Simulation summary

Compound	Symmetry	Case	Method	Remark	Result
L10 PdMn	P4/mmm, no. 123	Pb substitutional on Mn, on 1 of 16 sublattice sites	r2SCAN+rVV10	-	density of electronic states g(E) within roughly 0.4 eV on either side of the Fermi level 0.332 states/eV per atom; spin polarization around the Fermi energy -0.63 %; total spin moment ms of the cell 4.278 μB; maximum site-projected spin moment 4.279 μB
Ba2AuIn3Al4	P-4m2	neutral In-on-Al antisite (site 2 of 3), 30-atom cell	DFT (PBEsol)	-	density of electronic states g(E) within roughly 0.4 eV on either side of the Fermi level 0.366 states/eV per atom
Al₃RhMg₂	P6₃/mmc, no. 194	-	DFT (PBEsol)	-	density of electronic states g(E) within roughly 0.4 eV on either side of the Fermi level 0.386 states/eV per atom; VRH shear modulus G 50.41 GPa; Young's modulus (Voigt–Reuss–Hill average) 128.7 GPa; elastic stiffness constant C11 152.8 GPa; elastic stiffness constant C12 64.79 GPa; elastic stiffness constant C13 60.89 GPa
Hf₂S₂SeTe	P1, no. 1	N substitutional on S (site 2 of 4), on 1 of 8 sublattice sites	DFT (LDA)	-	density of electronic states g(E) within roughly 0.4 eV on either side of the Fermi level 0.244 states/eV per atom
A15 AuTa₃	Pm-3n, no. 223	Lu substitutional on Au, on 1 of 8 sublattice sites	rMS-RPBEl	-	density of electronic states g(E) within roughly 0.4 eV on either side of the Fermi level 1.050 states/eV per atom
Mo3Se3I	R-3	neutral Se-on-I antisite, 28-atom cell	r2SCAN+SOC	-	density of electronic states g(E) within roughly 0.4 eV on either side of the Fermi level 0.517 states/eV per atom
Au₄PtPdCa	I-4m2, no. 119	-	WC	-	density of electronic states g(E) within roughly 0.4 eV on either side of the Fermi level 0.426 states/eV per atom
Zr4GeSi	P4/mcc	-	DFT (LDA)	-	density of electronic states g(E) within roughly 0.4 eV on either side of the Fermi level 0.609 states/eV per atom
LaIr2Ge	I41/amd	Si substituting for Ge, 12.5% Si	DFT (r2SCAN)	-	density of electronic states g(E) within roughly 0.4 eV on either side of the Fermi level 0.373 states/eV per atom
Ba4Sr5Ir	I4/mmm	-	vdW-DF-cx	-	density of electronic states g(E) within roughly 0.4 eV on either side of the Fermi level 0.861 states/eV per atom
TaHf₃S₂Se₆	P2/m, no. 10	neutral vacant Hf site (next to 4 S and 2 Se), calculated in a cell of 36 atoms	DFT (r2SCAN)	doubtful: the cell, or its vacuum, may be too small for this result	density of electronic states g(E) within roughly 0.4 eV on either side of the Fermi level 0.179 states/eV per atom
Sn₃Y₅	P6₃/mcm, no. 193	Zn substitutional on Sn, on 1 of 12 sublattice sites	DFT (PBEsol)	-	density of electronic states g(E) within roughly 0.4 eV on either side of the Fermi level 0.769 states/eV per atom
Sn₄Cu₃AuSr₂	P-4m2, no. 115	-	DFT (PBEsol)	-	density of electronic states g(E) within roughly 0.4 eV on either side of the Fermi level 0.417 states/eV per atom
Rh3CuAl4	Pmmm	-	HISS	-	density of electronic states g(E) within roughly 0.4 eV on either side of the Fermi level 0.270 states/eV per atom
PdRh₃Y₄	P4/mmm, no. 123	Ir substitutional on Rh (site 3 of 3), on 1 of 12 sublattice sites	DFT (PBEsol)	-	density of electronic states g(E) within roughly 0.4 eV on either side of the Fermi level 0.508 states/eV per atom
Ag₃SiTe₄	I-42m, no. 121	-	DFT (PBEsol)	-	density of electronic states g(E) within roughly 0.4 eV on either side of the Fermi level 0.468 states/eV per atom